Simulation summary

r²SCAN+rVV10 run on Fd-3m Si(110) on P-4m2 Si3Ge(112) [diamond structure (110)] (remark: not checked against measurements) finished: valence offset (film less substrate) = -0.25 eV, conduction offset (film less substrate) = 0.04 eV [experimental value: the interface of Si with Si0.75Ge0.25: conduction band offset 0 eV (in size, film, strained, on unstrained Si (y = 0), error 60 meV, in situ x-ray photoemission); the interface of Si0.75Ge0.25 with Si: valence band offset 0.13 eV (Si0.75Ge0.25's edge is the higher)]
r²SCAN+rVV10 with HSE06 band edges run on orthorhombic germanium selenide (100)/cubic cesium hydride (111) heterojunction finished: valence offset (film less substrate) = -0.90 eV, conduction offset (film less substrate) = -2.79 eV
r²SCAN+rVV10 with HSE06 band edges run on rhombohedral cesium dichloroiodide (101̄1)/pyrite-type ruthenium ditelluride (110) heterojunction finished: valence offset (film less substrate) = -1.13 eV, conduction offset (film less substrate) = 1.38 eV
r²SCAN+rVV10 with HSE06 band edges run on monoclinic titanium trisulfide (001)/tetragonal silver pertechnetate (001) heterojunction finished: valence offset (film less substrate) = 1.65 eV, conduction offset (film less substrate) = 0.22 eV